* La6IrCo in R-3, (10-10) surface, 7.8 Å film: DFT (PBEsol) density of electronic states g(E) within roughly 0.2 eV on either side of the Fermi level 1.311 states/eV per atom
* AgIn8 in #139, (100)-oriented surface, 4.9 Å thick film: DFT (PBEsol) (remark: doubtful) density of electronic states g(E) within roughly 0.2 eV on either side of the Fermi level 0.752 states/eV per atom